DFT results

Formula, Case, Method, Remark, TS Cl···Si distance (bond cleavage) [angstrom], q_Bader(ads) at the TS [e], ΔZPE‡ (forward) [eV]
"elementary step SiH2Cl2(ads) → SiH2Cl(ads) + Cl(ads) on CO-precovered (5.7 nm⁻²) δ-Ni2Si(100) with Ni termination, indexed in the b < a < c setting", 1.05 nm² cell, rev-vdW-DF2, "the barrier may be too high, as the path starts above the reactants' lowest state; the saddle has no imaginary mode on a rigid slab; the layer rearranges into a higher form than its reference, and a lower one may exist; the barrier may be too low, as DFT didn't follow the whole path", 3.33, -0.41, 0.03